PBEsol run on bismuth orthoniobate in No. 36, -0.75% biaxial strain in the (001) plane (remark: doubtful) finished: m_e* = 0.75 m_e
PBEsol run on moganite (silicon(IV) oxide), +3% shear strain between [010] and [001] finished: m_e* = 0.50 m_e; vs experiment: SiO2 (amorphous): electron mass = 0.5 m_e (film, tunnelling effective mass, thermally grown thin oxide, Fowler-Nordheim tunnelling)
SCAN run on Li2SrGeSe4 in No. 121, at 0.5 GPa finished: m_e* = 0.39 m_e
mBJ run on BNT in No. 146, -2.4% biaxial strain in the (0001) plane finished: m_e* = 1.55 m_e